compound; space group; system; method; result
Nb2In7C; R3m; -; DFT (r2SCAN); "total solar absorptance of a smooth, flat surface 23 %; localised surface plasmon Q factor (−ε1/ε2) for 633 nm light 0.65; reflectance at 633 nm 74 %; daylight transmittance at a film thickness of 10 nm 12 %; polarization contrast in reflectance at 633 nm 3 points; average interband ε2 from 800 to 2500 nm 82.7"
CsLaGeTe4; P21; -; DFT (r2SCAN); "crystal density 4.99 g/cm^3; energy above the lowest-energy combination of other phases -15 meV/atom; crystal binding energy relative to isolated atoms 3.59 eV atom⁻¹"
ThBiPo; P4/nmm; -; r²SCAN+rVV10; calculated energy band gap 0.00 eV
lanthanum niobate; C2/c; temperature: 300; Boltzmann equation in PET-MAD, on a structure that the potential relaxed and DFT didn't; "coherence (tunnelling) conductivity normalised to total κL at 300 K (BTE, MLIP force constants) 13 %; four-phonon scattering fraction for heat-carrying phonons at 300 K (BTE, MLIP) 10 %; Λ50 at 300 K (phonon BTE, MLIP) 8.8 nm"